Calculated properties

Formula & Symmetry & Functional & Incompressibility [GPa] \\
\hline
Cr4TiMoN6 & Pmmn & DFT (r2SCAN) & 291 \\